DFT results

RaO in P63/mmc was studied in GGA-PBEsol, where its G$_{VRH}$ equals 26.54 GPa, its Hill Young's modulus E$_H$ equals 70.62 GPa, its relative energy (rocksalt phase = 0) equals -8.69 meV/atom, its ν$_H$ equals 0.330 and its polycrystalline P-wave velocity equals 3.380 km/s.
Na$_2$Se$_5$ in C2/m, no. 12 was studied in WC, where its E$_{form}$ equals -0.52 eV per atom.
Within GGA-PBEsol, Mn$_6$Bi$_2$P in P$\bar{6}$2m, no. 189 (remark: doubtful: it relaxed to a cell whose proportions differ from the given one's by over 8%) is found to have a reflectance (589 nm) of 58.74 %, an index of refraction n for 589 nm light of 3.023, an absorption index k at 589 nm of 3.623, an index of refraction n for 193 nm light of 1.627 and an absorption index k at 193 nm of 2.137.
Within MGGAC, Na$_2$Ta$_2$Se$_3$S in P3m1, no. 156 (-1% biaxial strain in the (0001) plane) is found to have an electron effective mass m* of 0.49 m₀.
Si$_5$Ge$_3$C$_2$ in Cm, no. 8 (at 12 GPa) was studied in AM05, where its density of electronic states g(E) within roughly 0.2 eV on either side of the Fermi level equals 0.087 states/eV per atom.
C14H10Bi4 in P-1 was studied in rVV10 (remark: without LO-TO splitting), where its ω$_{max}$(Γ) equals 3099 1/cm.
Ni$_2$Se$_3$ in R$\bar{3}$, no. 148 was studied in MS-PBEl, where its density of electronic states g(E) within roughly 0.2 eV on either side of the Fermi level equals 0.546 states/eV per atom.
In$_2$GaAlN$_4$ in Amm2, no. 38 (+0.5% uniaxial strain along [100]) was studied in r²SCAN, where its median photon energy of the optical transitions equals 6.648 eV, its strain energy per atom equals 0.191 meV/atom and its σ (uniaxial, tension positive) equals 1.093 GPa.